At the optB88-vdW//rev-vdW-DF2 level, the reaction SiClF2* → SiClF* + F* on Ni-terminated δ-Ni2Si(100) (axes b < a < c) (remark: the same calculation in rev-vdW-DF2 missed its lab check) shows an activation energy (E_a) relative to the adsorbed reactant state of 1.04 eV.
At the PBE0-D3(BJ)/SMD//B3LYP-D4 level, the bond-breaking attack of aqueous OH⁻ on the Si–Cl bond of a Si(OSiH3)(OH)2-Cl cluster modeling a residual Cl impurity in SiO2 (extra explicit H2O: 3, etchant: 1 mol/L, pathway: direct, no adduct) (remark: this method missed its lab check) shows a complexation free energy at 25 °C (reactant complex minus separated reactants) of -31.1 kJ mol⁻¹, a ΔG(separated reactants → TS, 25 °C) for concerted Si–O formation and Si–Cl cleavage of 22.0 kJ mol⁻¹ and a ΔG(separated reactants → product complex) at 25 °C of -116.2 kJ mol⁻¹.
According to ωB97X-D3(BJ), gaseous MoCp(OH)2⁻ (triplet, anion of: (cyclopentadienyl)dihydroxomolybdenum) has an energy of zero-point vibrations of 2.944 eV.
At the B2GP-PLYP-D3(BJ)//ωB97X-D3(BJ) level, the gas-phase dissociative electron attachment e⁻ + BEtCl2 → BCl2 + C2H5⁻ (remark: not checked against measurements) shows a reaction threshold energy from thermochemistry at 0 K of 4.65 eV.
According to optB88-vdW//r²SCAN+rVV10, the reaction RuCp2 → Ru(C5H5)* + C5H5* (RuCp2 = bis(cyclopentadienyl)ruthenium) on amorphous TiO2 surface bearing 4.1 OH groups per nm² (in-plane cell area 1.46 nm²) (remark: r2SCAN+rVV10 missed its lab check on barriers; a higher saddle may lie on the way; one patch of a glass that a learned potential made; the saddle covers only part of the step) has an activation barrier from the adsorbed state of 2.30 eV and a saddle-point energy relative to the isolated reactants of 1.10 eV.
At the r²SCAN+rVV10 level, wurtzite AlN alloyed with B and La at 8.33% and 8.33% of the cation sites, respectively (unstressed, disorder represented by a single Al40B4La4N48 quasirandom cell) (remark: this method missed its lab check) shows a thickness coupling coefficient kt² of 7.9 %.
According to optB88-vdW//rev-vdW-DF2, the reaction MoH2Cp2* → MoHCp2* + H* on Si-terminated tetragonal MoSi2(112) precovered with 15.7 Si per nm² (slab cell with a surface area of 1.65 nm²) (remark: the same calculation in rev-vdW-DF2 missed its lab check on clean surfaces' barriers; the surface itself rearranges; the layer rearranges into a lower form than its reference; an adsorbed state may be short-lived; the barrier may be far too high, as the path may not begin at the reactant's lowest pose; the search may have missed a lower arrangement of the layer; the layer is metastable) has an activation energy (E_a) relative to the adsorbed reactant state of 1.70 eV.
According to r²SCAN on r²SCAN+rVV10 geometries, a surface Ir atom (bonded to 9 Ir, and to C of the adsorbate; 0.1 Å above the adsorbate-free surface's top heavy atom; one of 2 alike) beside the adsorbed product of the step CoCp(CO)2 → Co(C5H5)(CO)* + CO* on bare Ir(111) slab (0.98 nm⁻² coverage) (remark: the product may have lower forms) has a Bader atomic charge q(Ir) in the electronic ground state of 0.02 e and a final-state Bader charge of Ir, including the core-hole charge of -0.14 e.